Q: What does GGA-PBE give for rhombohedral Hf$_{3}$SiO$_{8}$ (R$\bar{3}$) (remark: doubtful)?
A: The lattice constant a is 6.989 Å and the lattice constant c is 9.042 Å.

Q: What does GGA-PBE give for the neutral V$_{Si}$ defect (9-fold site) in orthorhombic Co$_{2}$PtSi$_{6}$ (Immm) (36-atom cell, from the pure elements)?
A: The formation energy is 1.47 eV.

Q: What does WC give for the Bi$_{Re}$ defect in a sheet of ReMoS$_{4}$ (under +1.6% of biaxial strain in its plane, 25% Bi)?
A: The density of states within about 0.4 eV of the Fermi level is 0.175 states/eV per atom.

Task: estimate the GGA-PBE result for zinc-blende indium(III) antimonide(110) surface (F$\bar{4}$3m) (11.7 Å film).
Answer: electron affinity 4.02 eV
When it is measured, the electron affinity is 4.59 eV (single crystal, (110) face, photoelectric threshold minus gap).

Q: What does DFT-LDA give for a freestanding sheet of trigonal zirconium molybdate (P$\bar{3}$m1) (1 layer)?
A: The ionization energy is 9.09 eV.

Task: estimate the GGA-PBE result for the N$_{O}$ defect (next to 2 Hf) in orthorhombic GeHf$_{2}$O$_{6}$ (C222) (4.17% N).
Answer: net spin moment of the cell 1.004 μB

Task: estimate the HSE06@PBE result for monoclinic HgP$_{4}$(010) surface (P2$_{1}$/c) (15.6 Å film).
Answer: electron affinity 4.19 eV

Task: estimate the HSE06 hybrid DFT result for Pb2ZrTiO6 (P4mm).
Answer: calculated widest gap near the Fermi level 3.507 eV and calculated gap between filled and empty levels 3.507 eV

Task: estimate the r2SCAN meta-GGA result for tetragonal Al$_{2}$AsP (P$\bar{4}$m2).
Answer: highest zone-centre vibration of the computed cell 417.6 cm⁻¹ and energy of mixing from AlP and AlAs in the F-43m structure 7.092 meV/atom

Q: What does GGA-PBEsol give for the (110) surface of TiPdSi2 (Pmc21) (8.8 Å film)?
A: The mean distance to the nearest neighbour is 2.454 Å, the distance between the film's outermost nuclei is 6.985 Å and the shortest distance between two atoms is 2.375 Å.

Task: estimate the GGA-PBEsol result for BeGePAs (R3m).
Answer: elastic constant C33 168.7 GPa and elastic constant C44 52.13 GPa

Q: What does PET-OMat-S (machine-learned potential) give for tetragonal GaTlSeTe (P4/mbm)?
A: The volume is 30.2 Å³ per atom.

Q: What does GGA-PBE give for the neutral As$_{i}$ defect in monoclinic Al$_{5}$GaAs$_{6}$ (C2/m) (36-atom cell)?
A: The largest shift of a host atom is 1.979 Å.

Q: What does PET-OMAD-S (machine-learned potential) give for the neutral V$_{S}$ defect in hexagonal zinc sulphide (36-atom cell, S-rich)?
A: The formation energy is 3.67 eV.

Task: estimate the PET-OMat-S+D3(BJ) (machine-learned potential) result for In2GaAlSe6 (Cm).
Answer: volume 26.5 Å³ per atom

Task: estimate the GGA-PBEsol result for rhombohedral Cd$_{2}$AsCl(11$\bar{2}$0) surface (R3m) (6.6 Å film).
Answer: calculated band gap 1.36 eV